Computed values

At the r²SCAN level, Sc5IrAu2 [Pbam] shows an absorption cross section per particle volume (C_abs/V) for a small sphere immersed in water, 400 to 700 nm of 17 μm²/μm³ and an absorption cross section per particle volume (C_abs/V) for a small sphere immersed in water, 700 to 1350 nm of 5.9 μm²/μm³.
According to r²SCAN, RhNi₆Cr [P-6m2] has an absorption cross section per particle volume (C_abs/V) for a small sphere immersed in water, 400 to 700 nm of 14 μm²/μm³ and an absorption cross section per particle volume (C_abs/V) for a small sphere immersed in water, 700 to 1350 nm of 3.2 μm²/μm³.
According to r²SCAN, Ga₁₀NiLa₂ [I4/mmm] has an absorption cross section per particle volume (C_abs/V) for a small sphere immersed in water, 400 to 700 nm of 11 μm²/μm³ and an absorption cross section per particle volume (C_abs/V) for a small sphere immersed in water, 700 to 1350 nm of 3.9 μm²/μm³.
According to r²SCAN, In₃Au₂Mg₃ [P-62m] has an absorption cross section per particle volume (C_abs/V) for a small sphere immersed in water, 400 to 700 nm of 8.3 μm²/μm³ and an absorption cross section per particle volume (C_abs/V) for a small sphere immersed in water, 700 to 1350 nm of 1.6 μm²/μm³.